Computed values

compound, symmetry, system, method, remark, result
a free-standing (0001) film of 6 cation layers cut from wurtzite (P63mc) GaN, -, "2×2 cell, with 4 × (Cl⁻ added on the positive face and H⁺ added on the negative face) per 35 Å² cell", LDA on r2SCAN+rVV10 geometries, "not checked against measurements; the relaxation didn't fully converge; unsure, as the film's gap is nearly or fully closed in r2SCAN+rVV10; includes the effect of the field from its faces' net charge", "surface excess energy per unit area relative to the parent crystal and gaseous HCl at 0 K, averaged over both sides -0.071 J/m^2; E_rel (refs. bulk P63mc WZ and free HCl, 0 K) -13.1 meV per cation; energy of reaction of the pristine film with HCl, per charge pair formed on its faces (negative if exothermic) -3.612 eV"
interstitial H in a non-crystalline In-Sn-Zn mixed oxide (In:Sn:Zn = 1:1:1 by moles of metal), -, "150-atom sample no. 5, Fermi level at the conduction band minimum, against ½H2", DD-PBE0, "a learned potential made the glass; the activation energy is too high, to judge by measurements on In-Ga-Zn oxides", "sum of the lowest formation energy and the long-range migration barrier, charge +1 0.37 eV"
alpha-aluminium oxide, "R3̄c, no. 167", "vanadium on the Al site, net spin 2 μB at charge 0 and 3 μB at charge -1", HISS, such values missed their lab check, full width at half maximum of the emission band at 0 K for electron capture at charge 0 0.79 eV; PL band width W(0 K) for hole capture by the -1 state 0.79 eV
pristine Si(100) in the p(2×2) asymmetric-dimer structure, -, "one impact of a neutral 25 eV F atom, incident along the normal, on a line that passes 1.79 Å from Si at the top and 0.84 Å from Si 1.4 Å below the top, slab at 0 K, at the moment of the greatest force on the projectile", RPBE on r2SCAN geometries, "not checked against measurements; one trajectory, not a mean", "relative potential energy (reference: substrate at rest, projectile far from the surface) 5.84 eV"
rhombohedral yttrium oxide fluoride, "R3̄m, no. 166", "vanadium on the Y site, in the growth that favours it most, with chemical potentials relative to the elements of -0.57 eV for V and -3.81 eV for Y", r2SCAN with HSE06 band edges, the defect may not keep this charge in a larger cell; an unsure finite-size correction; not checked against measurements, defect formation energy at the valence band maximum (q = -4) 25.12 eV
β-gallia, "C2/m, no. 12", "Au on the Ga site, on the Ga site with 6 O neighbours at a mean 2.00 Å, net spin 0 μB at charge +2 and 1 μB at charge +1", r2SCAN, "such barriers missed their lab check, and real ones can be far lower", electron capture barrier from Marcus theory (initial charge state +2) 0.37 eV
amorphous InZnO_x (In/Zn = 1/2), -, "O atom (neighbours Zn at 1.98 Å (which has 4 O), In at 2.12 Å (5 O), In at 2.21 Å (4 O); 3.75 Å from the defect) at an O vacancy holding one H (charge -1; as H on metal; the missing O was bonded to 3 In and 1 Zn; nearest metals In at 2.2 Å, In at 2.2 Å, Zn at 2.3 Å, In at 2.3 Å and In at 3.1 Å)", LAK ΔSCF on r2SCAN geometries, "not checked against measurements; a learned potential made the glass; it may ionize in a larger cell; metals trap two of the electrons, and in HSE06 such forms are almost never as stable as charge +1; without the cell's charged background, about 0.2 eV higher per unit of positive charge", O 1s core-level binding energy shift relative to the O average in the defect-free film -1.05 eV
bare m-HfO₂(001) surface, -, "ordered monolayer of the thiol C7H8S (R-SH → RS* + H*, R = benzyl, H* on a surface anion), 3.79 molecules per nm², 2 per cell", rev-vdW-DF2, -, mean number of adsorbate–substrate bonds 2 per molecule; average distance from the adsorbate's S to the surface Hf atoms it is bonded to 2.75 Å